Calculated properties

| compound | space group | theory | electrons per atom (filled shells, O 2p) | band centre from the valence band top (filled shells, O 2p) [eV] |
|---|---|---|---|---|
| triclinic C22H18CuN2O18Yb2 | #2 | r²SCAN+rVV10 | 4.7 | -3.85 |